Computed values

Formula  Space group  System  Theory  Result  expt.
intermetallic PdPb2  I4/mcm  -  optB86b-vdW  density of states within about 0.2 eV of the Fermi level 0.504 states/eV per atom  -
ordered Si0.5Ge0.5  Cm  -3% uniaxial deformation along [100]  GLLB-SC  computed smallest direct gap 0.525 eV  -
intermetallic PdAg2Cu3Sn2  Pm  -  PBE  density of states within about 0.2 eV of the Fermi level 0.304 states/eV per atom  -
ordered Mg0.5Zn0.5Au3  P4/mmm  -  PET-OMAD-S (machine-learned potential)  elastic constant C44 31.00 GPa; Poisson's ratio (Hill average) 0.411; longitudinal speed of sound in a polycrystal 3.291 km/s; transverse speed of sound in a polycrystal 1.279 km/s; elastic Debye temperature 169.8 K  -
strontium bismuth titanium oxide SrBi2TiO6  R32  -  LAK  hole mass (harmonic mean over directions) 0.595 m_e  -
Ag6CS  P-6m2  in the unit cell of Ag6CSe  PBE  computed band gap 0.0 eV  -
ordered Mg0.5Zn0.5O  R-3m  under biaxial strain of -1% in the (0001) plane  HSE06@PBE  computed band gap 4.8 eV  Mg0.5Zn0.5O (alloy): band gap = 4.5 eV (film, metastable solid solution)
Fe2Ge2O7  C2/m  -  PBE+U  net magnetic moment 0.0 μB per atom  -